LaAgAuGe<sub>2</sub> (I-4m2) by r²SCAN (remark: metallic, and in good metals electrons carry most of the heat) => κ<sub>el</sub> at room temperature from the Wiedemann–Franz relation 34 W/mK, bulk-to-shear modulus ratio 2.11, speed of sound (longitudinal) 4.06 km/s, v<sub>t</sub> 2.19 km/s, average sound velocity 2.44 km/s, θ<sub>Debye</sub> 264 K, minimum lattice thermal conductivity 0.62 W/mK
Y<sub>2</sub>Ir<sub>2</sub>Ag (Immm) by r²SCAN (remark: metallic, and in good metals electrons carry most of the heat) => κ<sub>el</sub> at room temperature from the Wiedemann–Franz relation 26 W/mK, bulk-to-shear modulus ratio 3.41, speed of sound (longitudinal) 4.00 km/s, v<sub>t</sub> 1.84 km/s, average sound velocity 2.07 km/s, θ<sub>Debye</sub> 224 K, minimum lattice thermal conductivity 0.57 W/mK
Y<sub>3</sub>IrPd<sub>2</sub>Al<sub>3</sub> (P-62m) by r²SCAN (remark: metallic, and in good metals electrons carry most of the heat) => κ<sub>el</sub> at room temperature from the Wiedemann–Franz relation 19 W/mK, bulk-to-shear modulus ratio 3.00, speed of sound (longitudinal) 4.66 km/s, v<sub>t</sub> 2.24 km/s, average sound velocity 2.52 km/s, θ<sub>Debye</sub> 277 K, minimum lattice thermal conductivity 0.70 W/mK
InTi<sub>4</sub>N<sub>2</sub>S (P-6m2) by r²SCAN (remark: metallic, and in good metals electrons carry most of the heat) => κ<sub>el</sub> at room temperature from the Wiedemann–Franz relation 22 W/mK, bulk-to-shear modulus ratio 1.51, speed of sound (longitudinal) 7.30 km/s, v<sub>t</sub> 4.33 km/s, average sound velocity 4.79 km/s, θ<sub>Debye</sub> 603 K, minimum lattice thermal conductivity 1.6 W/mK